Computed values

Compound  Space group  Case  Theory  Remark  Integrated p spin density inside the atomic PAW sphere [electrons]
A-type La2O3  -  manganese atom occupying a lanthanum lattice site (Mn_La), charge +2, spin 1, about C3v symmetry, nucleus: O with 1 Mn at 1.73 Å and 3 La at 2.46 Å, 1.73 Å from the atom with the most spin  HSE06  -  0.033
baddeleyite (ZrO2)  -  pair made of a hydrogen interstitial defect and a silicon atom occupying a zirconium lattice site (H_i–Si_Zr), charge 0, spin 1/2, about C1 symmetry, nucleus: O with 3 Zr at 2.10 to 2.20 Å, 2.63 Å from the atom with the most spin  HSE06  this charge is never the stable one  0.019
HfZrO4  Pc  pair made of the oxygen vacancy and a tungsten atom occupying a hafnium lattice site (V_O–W_Hf), polar orthorhombic phase, Hf and Zr in alternate (001) planes, charge 0, spin 1, on the O site with 2 Hf and 2 Zr at a mean 2.19 Å, about C1 symmetry, nucleus: O with 1 Hf at 2.14 Å, 2 Zr at 2.15 to 2.21 Å and 1 W at 2.17 Å, 2.17 Å from the atom with the most spin  HSE06  -  0.001
2H-AlN  -  pair made of the nitrogen vacancy and a zinc atom occupying an aluminum lattice site (V_N–Zn_Al), charge -1, spin 1/2, about Cs symmetry, nucleus: N with 4 Al at 1.87 to 1.91 Å, 4.84 Å from the atom with the most spin, mean of 2 alike  HSE06  -  0.019
monoclinic HfO2  -  pair made of a hydrogen interstitial defect and a sulfur atom occupying an oxygen lattice site (H_i–S_O), charge 0, spin 1/2, on the O site with 3 Hf at a mean 2.08 Å, about C1 symmetry, nucleus: O with 4 Hf at 2.14 to 2.28 Å, 4.58 Å from the atom with the most spin  HSE06  this charge is never the stable one  0.010
cubic Y2O3  Ia-3  N on O's site next to a vacancy of O, charge 0, spin 1/2, about C1 symmetry, nucleus: O with 4 Y at 2.22 to 2.35 Å, 2.22 Å from the atom with the most spin  HSE06  -  0.014
alpha-Al2O3  -  pair made of a fluorine atom occupying an oxygen lattice site and a carbon atom occupying an oxygen lattice site (F_O–C_O), charge 0, spin 1/2, about C1 symmetry, nucleus: O with 4 Al at 1.82 to 1.98 Å, 2.78 Å from the atom with the most spin  HSE06  -  0.023
alpha-quartz SiO2  P3221  P on Si's site next to Zr on Si's site, charge 0, spin 1/2, about C1 symmetry, nucleus: O with 1 Si at 1.63 Å, 1 P at 1.73 Å and 1 Zr at 2.76 Å, 1.73 Å from the atom with the most spin  HSE06  this charge is never the stable one  0.128
wurtzite GaN  -  pair made of a fluorine atom occupying a nitrogen lattice site and a boron atom occupying a gallium lattice site (F_N–B_Ga), charge +1, spin 1/2, about C1 symmetry, nucleus: N with 4 Ga at 1.94 to 1.96 Å, 1.96 Å from the atom with the most spin  HSE06  this charge is never the stable one  0.027
rutile GeO2  P42/mnm  Ir on Ge's site, charge +1, spin 1, about D2h symmetry, nucleus: O with 2 Ge at 1.91 Å and 1 Ir at 1.92 Å, 1.92 Å from the atom with the most spin, mean of 2 alike  HSE06  -  0.090
anatase (TiO2)  -  cobalt atom occupying a titanium lattice site (Co_Ti), charge +2, spin 3/2, about C1 symmetry, nucleus: O with 1 Co at 1.76 Å and 2 Ti at 2.02 to 2.08 Å, 1.76 Å from the atom with the most spin  HSE06  a lower, rearranged state exists  0.181
tetragonal SrTiO3  I4/mcm  osmium atom occupying a titanium lattice site (Os_Ti), charge 0, spin 1, about C1 symmetry, nucleus: O with 1 Os at 1.93 Å, 1 Ti at 2.04 Å and 2 Sr at 2.68 Å, 1.93 Å from the atom with the most spin  HSE06  some of the distortion may be the host's own  0.116
rutile SnO2  P42/mnm  Al on Sn's site next to Sb on Sn's site, charge +1, spin 1/2, about C1 symmetry, nucleus: O with 1 Al at 2.12 Å and 2 Sn at 2.22 Å, with the most spin  HSE06  -  0.707
MgO  Fm-3m  Al on Mg's site next to interstitial H, charge +1, spin 1/2, about Cs symmetry, nucleus: O with 1 Al at 1.89 Å, 1 H at 1.98 Å and 5 Mg at 2.07 to 2.43 Å, 1.98 Å from the atom with the most spin  HSE06  this charge is never the stable one  0.082
zincblende BN  -  pair made of the boron vacancy and a carbon atom occupying a nitrogen lattice site (V_B–C_N), charge 0, spin 1, about C3v symmetry, nucleus: N with 4 B at 1.56 to 1.58 Å, 2.46 Å from the atom with the most spin, mean of 6 alike  HSE06  -  0.029
sinoite (Si2N2O)  -  pair made of a phosphorus atom occupying a silicon lattice site and a phosphorus atom occupying a silicon lattice site (P_Si–P_Si), charge +1, spin 1/2, about C1 symmetry, nucleus: N with 1 P at 1.67 Å and 2 Si at 1.75 Å, 1.67 Å from the atom with the most spin  HSE06  this charge is never the stable one  0.040
c-In2O3  -  pair made of the indium vacancy and a nitrogen atom occupying an oxygen lattice site (V_In–N_O), charge +1, spin 1/2, on the In site with 6 O at a mean 2.19 Å, about C1 symmetry, nucleus: N with 2 O at 1.36 to 1.37 Å, part of the defect and with the most spin  HSE06  this charge is never the stable one  0.513
beta-Si3N4  -  pair made of a phosphorus atom occupying a silicon lattice site and a magnesium atom occupying a silicon lattice site (P_Si–Mg_Si), charge 0, spin 1/2, about C1 symmetry, nucleus: N with 2 Si at 1.74 Å and 1 Mg at 2.00 Å, with the most spin  HSE06  -  0.490
monoclinic Ga2O3  -  potassium atom occupying a gallium lattice site (K_Ga), charge +2, spin 2, on the Ga site with 4 O at a mean 1.84 Å, about C1 symmetry, nucleus: O with 2 Ga at 1.97 to 1.99 Å and 1 K at 2.23 Å, with the most spin  HSE06  a lower, rearranged state exists; the ground state is unsure  0.705